Simulation summary

When the initial uptake of tetrakis(dimethylamido)hafnium after the inhibitor acetic acid (100 Pa; a full layer wherever it stays) on bare W(110) versus amorphous Al2O3 with 7.2 OH per nm² (precursor at 10 Pa) is calculated with transition-state theory on optB88-vdW//r²SCAN+rVV10 (no better than guessing on published processes) (remark: r2SCAN+rVV10 missed its lab check on sticking probabilities; first steps on ideal surfaces, not a film's selectivity; one patch of a glass that a learned potential made; the slab has a lower form; this approach missed its lab check on selectivity; uptake on Al2O3 is rough; uptake on W(110) is rough), the log10(R_W(110)/R_Al₂O₃) for uptake at 150 °C is -13.5, the log10(R_W(110)/R_Al₂O₃) for uptake at 250 °C is -11.2 and the log10(R_W(110)/R_Al₂O₃) for uptake at 350 °C is -9.6.